First-principles data

When W₃NbS₇Se (space group P3m1, #156) (+1% biaxial strain parallel to (0001)) is calculated with GFN1-xTB (tight binding), the N(E) within ~0.4 eV of EF is 0.247 states/eV per atom, the E(ε) − E(0) is 2.321 meV per atom and the average of the two in-plane principal stresses (tension taken as positive) is 2.031 GPa. We ran DFT-PBE on Nb₇MoN₈ (space group Pmm2, #25) ((010) in-plane biaxial strain of +1.6%, no out-of-plane cell relaxation) and found that its N(E) within ~0.4 eV of EF is 0.257 states/eV per atom, its E(ε) − E(0) is 12.44 meV per atom and its average of the two in-plane principal stresses (tension taken as positive) is 11.60 GPa.